| compound | space group | case | functional | remark | result | experimental value |
|---|---|---|---|---|---|---|
| Ag1 P1 S1 | I-4, No. 82 | (130)-oriented surface | r2SCAN+rVV10 | - | surface energy γ 0.28 J m-2 | - |
| niobium triselenide | P2$_1$/m, No. 11 | (100)-oriented surface | r2SCAN+rVV10 | - | work function φ 5.13 eV | - |
| TiNb$_4$Mo$_3$ intermetallic | Im-3m, No. 229 | - | r2SCAN | - | V/N 16.8 Å^3/atom | - |
| Ge4TeSe3 | Pmn21 | P on Se's site | the study of a defect (r2SCAN+rVV10, against HSE06's band edges) | - | defect formation energy at mid-gap under the most favorable growth conditions 0.16 eV | - |
| Ti2MoZn | P4/mmm | - | r2SCAN | - | ρ$_{calc}$ 6.81 g cm⁻³; E$_{hull}$ (compound itself excluded from the hull) -14 meV atom⁻¹; atomisation energy per atom 4.33 eV atom⁻¹; total DOS at the Fermi energy 0.92 per eV per atom | - |
| ZnInPS | R3m | - | r2SCAN | - | r2SCAN high-frequency relative permittivity 7.30 | - |
| thallium copper tin telluride (Tl$_2$Cu$_2$SnTe$_4$) | Fmm2, No. 42 | - | r2SCAN+rVV10 | another defect is cheaper | lowest antisite pair formation energy 0.97 eV | - |
| Zr2CoCuSn2 | I-42d | - | r2SCAN | - | net spin moment 0.00 μB/atom | - |
| beta-lithium gallium oxide | - | - | r2SCAN | - | modulus of rigidity (G) 50 GPa; elastic modulus (E) 129 GPa | - |
| copper tin sulfide (Cu$_3$SnS$_4$) | I-42m, No. 121 | - | HSE06 | - | V/N 19.5 Å^3/atom | - |
| vanadium silicide (V$_3$Si$_2$) | P4/mbm, No. 127 | (111)-oriented surface | PBEsol | - | surface energy γ 2.50 J m-2 | - |
| LiNi3O4 | C2/m | - | r2SCAN+U+rVV10 | - | net spin moment 0.12 μB/atom | - |
| tantalum molybdenum sulfide (TaMoS$_4$) | Pm, No. 6 | - | r2SCAN+D4 | - | net spin moment 0.00 μB/atom | - |
| chromium metal | Im-3m, No. 229 | nonmagnetic calculation | r2SCAN+rVV10 | - | ρ$_{calc}$ 7.68 g cm⁻³; atomisation energy per atom 3.51 eV atom⁻¹; total DOS at the Fermi energy 0.58 per eV per atom | Cr (Im-3m): density 7.19 g/cm³ (wrought metal), cohesive energy 95 kcal/mol (298 K) |
| Nb4SiC2 | Cmcm | (130) surface | r2SCAN | on (130), with the saddle 0.34 eV below the gas | r2SCAN activation energy for H$_2$O dissociation from the gas phase 0.00 eV | - |
| Zr6CN2 | P-31m | (0001) surface | r2SCAN | - | surface energy γ 1.71 J m-2 | - |